{"formula": "freestanding Hf₀.₅Zr₀.₅O₂ membrane with (001) faces and 6 cation layers, derived from the monoclinic P21/c polymorph", "case": "Hf and Zr in alternate planes, 2×1 cell, bare, doped with 2 Dy for Hf and 1 O vacancy per 53 Å² cell, dopants in the middle layers", "xc": "r2SCAN+rVV10", "remark": "not checked against measurements", "solution energy per dysprosium atom from bixbyite Dy₂O₃, releasing monoclinic HfO₂ [eV per Dy]": 0.530}